DFT (r2SCAN) gives cubic Pd6Ag2B (Fm-3m, No. 225) a formation energy of -0.2 eV per atom. DFT (r2SCAN) gives Fe4AsPO11 (P1) (remark: not the ground state) a density of 4.491 g/cm³, a mean distance to the nearest neighbour of 1.729 Å, a lattice constant a of 5.032 Å, a lattice constant b of 6.458 Å, a lattice constant c of 6.559 Å and a mean distance from As to its 4 nearest neighbours of 1.697 Å. DFT (PBEsol) gives a neutral native gallium interstitial in tetragonal La2Pd3Ga4Sn (P-4m2, No. 115) (30 atoms per supercell) a density of states within about 0.4 eV of the Fermi level of 0.454 states/eV per atom. OFR2 gives Al substituting for Mo in MoAs2 (C2/m) (1 in 12) (remark: doubtful: it includes the strain energy of another functional's geometry) a substitution energy of 1.4 eV. optB88-vdW predicts that hexagonal La2PdCuGe2 (P-6m2, No. 187) has a density of states within about 0.2 eV of the Fermi level of 0.562 states/eV per atom. DFT-LDA gives Ru substituting for Al in β-Al2TiO5 (Cmcm) (1 in 12) a net spin moment of the cell of 0.999 μB and a largest spin moment on one atom of 0.742 μB. DFT-LDA predicts that tetragonal HfPt2Au (P4/mmm, No. 123) has a density of states within about 0.2 eV of the Fermi level of 0.275 states/eV per atom and a mean Fermi velocity of 7.240 10⁵ m/s. hybrid DFT (HSE06) predicts that Co2CuAgAl4 (C222) has a formation energy of -0.2 eV per atom.